Computed values

compound  symmetry  system  theory  remark  result
Gd₃NiAlO₇  P6₃, no. 173  (112̄0) facet  r2SCAN meta-GGA  -  Ead of C using r²SCAN 4.91 eV; ΔE_ads(H₂O) at the r²SCAN level -1.44 eV; ΔE(C*) − ΔE(H₂O*) computed with r2SCAN 6.36 eV
Pt2SbTe3  P-1  (001) surface, slab: large  r2SCAN meta-GGA  -  Ead of C using r²SCAN 4.97 eV; ΔE_ads(CH₃) at the r²SCAN level 0.65 eV; ΔE(C*) − ΔE(CH₃*) computed with r2SCAN 4.32 eV
Mo₃B₂  P4/mbm, no. 127  slab: large  r2SCAN meta-GGA  +1.52 eV on another face  Ead of C using r²SCAN 1.90 eV
MnNi₂  C2/m, no. 12  (221̄) facet, slab: large  r2SCAN meta-GGA  -  Ead of C using r²SCAN 1.96 eV; Ead of O using r²SCAN -0.86 eV; difference in adsorption energies (C minus O) at the r²SCAN level 2.82 eV
Chevrel-phase lanthanum molybdenum sulfide  -  (112̄0) facet, slab: large  r2SCAN meta-GGA  -  Ead of C using r²SCAN 3.61 eV; Ead of O using r²SCAN 0.05 eV; difference in adsorption energies (C minus O) at the r²SCAN level 3.56 eV
MgCoGe  P4/nmm, no. 129  (001) facet, slab: large  r2SCAN meta-GGA  -  Ead of C using r²SCAN 3.55 eV; ΔE_ads(CH₃) at the r²SCAN level 0.70 eV; ΔE(C*) − ΔE(CH₃*) computed with r2SCAN 2.85 eV